Within DFT-r2SCAN, V3Ni2Pd2As4 in Pm is found to have a plasma frequency of 1.79 eV, a Fermi-surface rms average of v_F of 1.94 ×10⁵ m/s, a bulk resistivity × electron mean free path of 33.9 ×10⁻¹⁶ Ω m², a lowest Drude plasma frequency of 1.21 eV, a plasma frequency along the direction where it is highest of 2.18 eV and a resistivity–mean free path product along the best axis of 26.3 ×10⁻¹⁶ Ω m².
Within DFT-r2SCAN, CoRu7 in P-6m2 is found to have a plasma frequency of 4.81 eV, a Fermi-surface rms average of v_F of 3.43 ×10⁵ m/s, a bulk resistivity × electron mean free path of 7.87 ×10⁻¹⁶ Ω m², a lowest Drude plasma frequency of 4.75 eV, a plasma frequency along the direction where it is highest of 4.94 eV and a resistivity–mean free path product along the best axis of 7.01 ×10⁻¹⁶ Ω m².